Computed values

Task: estimate the HISS result for a Si dangling bond with three N back-bonds plus an added F atom near the interface between Si3N4 and GaN(1-100) (5.0 Å into the amorphous Si3N4 from interface 2) (remark: one site in one model; shallow levels aren't counted; a lower structure may be missing).
Answer: charge state stable throughout the band gap of GaN 0.00 e